Computed values

BaAu2SiSe2Te2 (C2) by HSE06 (remark: without LO-TO splitting) -> highest optical phonon frequency at Γ 406 cm^-1
Ta2VN3 (P-62c) by PET-OMat-S (machine-learned potential) -> VRH shear modulus G 157.6 GPa, VRH Young's modulus 402.8 GPa, C11 480.8 GPa, C12 228.1 GPa, C13 168.9 GPa, C33 629.7 GPa
HfNb5Pd2 (Immm) by SCAN+rVV10 -> average DOS within approximately ±0.4 eV of the Fermi level 0.991 states/eV per atom
NaAgPtBr6 (P312) by PBEsol (remark: without LO-TO splitting) -> highest optical phonon frequency at Γ 224 cm^-1
Sr3PbSe4 (P4/mmm) by PBEsol -> V/N 29.4 Å3/atom
CaTiPt2Sn (I-4m2) by PBEsol -> lowest Γ-point phonon frequency excluding acoustic modes (imaginary reported as negative) 77.06 cm^-1
lithium hexafluoroniobate (Fm-3m) by LDA -> VRH shear modulus G 24.42 GPa, VRH Young's modulus 62.41 GPa, C11 106.7 GPa, C12 16.97 GPa, C44 15.84 GPa
Li2BaAsP (I4mm) by PBEsol on HSE06 bands + SOC -> orientation-averaged electron mobility at 300 K 79.61 cm²/(V s), mobility of electrons within the basal plane at T = 300 K 57.25 cm²/(V s), electron mobility parallel to c at 300 K 124.3 cm²/(V s), μ_p at 300 K (isotropic average) 42.75 cm²/(V s), 300 K ab-plane hole mobility μ_h 34.09 cm²/(V s), hole mobility μ_h along [001] at 300 K 60.07 cm²/(V s)
Ba2Lu2O5 (P4/mmm), (001) in-plane biaxial strain of +1.5% by r2SCAN -> perpendicular strain ε_⊥ along the (001) normal -1.267 %
Ba4MgTe5 (R-3m) by optB88-vdW -> calculated electronic band gap 1.46 eV
MgLa2Y (P4mm) by HSE06 (remark: doubtful: it includes the strain energy of another functional's geometry) -> formation energy from the elements -0.05 eV per atom
MnAl2 (P6/mmm) by LDA (remark: not the ground state) -> average DOS within approximately ±0.2 eV of the Fermi level 0.724 states/eV per atom, mean Fermi speed 2.714 10⁵ m/s, max. atomic spin moment m_s 0.000 Bohr magnetons, spin polarisation near the Fermi level -41.17 %